compound, symmetry, case, method, remark, result
orthorhombic (Pca2_1) ZrO2(001) ferroelectric capacitor with N-terminated TiN(111) electrodes at zero bias, -, "8-cation-layer film, NaCl-type TiN coherently strained to it, single domain, atomically abrupt interfaces, cubic fluorite as the polarization reference", LDA on r²SCAN+rVV10 geometries, the same calculation in r2SCAN+rVV10 missed its lab check; an electrode reconstructed; includes any change in the interface's bonding, electron barrier with polarization pointing away from the electrode minus that with it pointing toward the electrode -1.53 eV
low-cristobalite SiO2(101) carrying 4.9 single (Q³) SiOH groups per 100 Å², -, "reaction Mg-O-H* + AlMe3 → Mg-O-AlMe2* + CH4 (next cycle's ligand exchange; following O-H* + MgCp2 → O-Mg(C5H5)* + CpH and then O-Mg(C5H5)* + H2O → O-Mg(OH)* + CpH; the grafted Mg is bonded to two O and one OH of the surface), in-plane supercell area of 1.63 nm²", r²SCAN+rVV10, this method missed its lab check on barriers; the reference surface relaxed to a lower form; the starting fragment isn't quite the equation's; the surface rearranged as it relaxed, transition-state energy relative to the separated reactants -0.44 eV; ΔE‡_rev (adsorbed products → TS) 1.20 eV
clean monoclinic HfO2(001) surface, -, "surface O atom (bonded to 2 Hf, and to Si of the adsorbate; 0.2 Å below the adsorbate-free surface's top heavy atom; one of 2 alike) beside intact adsorbed Si2Cl6, surface concentration Γ = 0.95 nm⁻²", r²SCAN ΔSCF on r²SCAN+rVV10 geometries, "its lab check passed, but had no case like this; the surface is metastable, as it has a lower form; at best metastable, as a reacted form is lower", "binding energy Eb of the oxygen 1s level with respect to the vacuum level of the surface without adsorbates (calibrated to one measured line) 535.78 eV; EB(O 1s) − EB(substrate O 1s) -0.27 eV; O 1s core-level shift excluding final-state screening, relative to the same line of the substrate -0.24 eV; core-hole screening contribution to the O 1s BE shift relative to the substrate signal -0.03 eV"
p(2×2)-O on Ru(0001) at a quarter monolayer in hcp hollows, -, "gain peak (mostly the antisymmetric C-H stretch of CH3 bonded to Si) in the infrared difference spectrum (after less before, reacting groups only, field normal to the surface, 20 cm-1 line width) of the step SiMe3(NMe2) → SiMe3* + NMe2*, in-plane cell area of 1.0 nm²", r²SCAN+rVV10, not checked against measurements; the product may have lower forms, "gain in integrated IR intensity per cell, taken as that of one line of matching height 15 km/mol"
gaseous SnMe3(OSiMe3), -, name: trimethyl(trimethylsiloxo)tin, G0W0@ωB97X-D3(BJ)//ωB97X-D3(BJ), -, "electron binding energy of occupied level 1, numbered downward from the highest with degenerate levels taken together 9.7 eV"
Mo(110)-supported Mn2 cluster, -, "most stable structure located, not reacted with the substrate", RPBE, the same calculation in r2SCAN+rVV10 missed its lab check, "binding energy per atom relative to isolated adatoms (positive = bound) 0.11 eV; E_(N−1) + E1 − EN (adsorbed clusters and isolated adatom) 0.22 eV; per-atom atomization energy of the supported cluster, to free atoms and the bare surface 2.96 eV"
3C-SiC, #216, "Al–B defect pair (Al(Si)–B(Si)), 3C polytype, charge -1, Cs symmetry, local vibrational mode: the highest of 2, mainly a stretch of C-B, in a phonon gap", DFT-r2SCAN, "its lab check passed, but had no case like this", harmonic vibrational frequency 701 cm⁻¹; harmonic wavenumber ν̃ after ¹¹B → ¹⁰B isotope substitution of the defect boron atom 707 cm⁻¹; harmonic frequency with ¹³C replacing one ¹²C atom 1.73 Å from the defect's B 685 cm⁻¹
"aq. H2O2 oxidation of In(OH)2(H2O)-SbH2 (In-Sb bond, InSb cluster model)", -, "with 3 extra water molecules treated explicitly, 1 mol L⁻¹ etchant, oxidation via a multistep mechanism", ωB97M-V/SMD//B3LYP-D4, "this method missed its lab check; probably too high, as this functional overestimates saddles with a long O-O bond; includes the metal's uptake of water; the metal may hold too few waters", "Gibbs free energy of TS2 (Sb–O bond formation, In–Sb and O–O bond cleavage, H transfer) relative to the separated reactants at 25 °C 100.6 kJ mol⁻¹"